When FeSc₃O₆ in #5 is calculated with r²SCAN+U, the crystallographic density Dx is 4.13 g cm⁻³ and the decomposition energy ΔEd (compound minus competing phases) is 22 meV/atom.
When Mn₄SiO₁₀ in #113 is calculated with a study of an altermagnet's splitting in HSE06 (with r²SCAN's k-mesh correction) (remark: from a coarse k-mesh), the mean altermagnetic spin-splitting energy calculated with the HSE06 hybrid functional is 0.027 eV.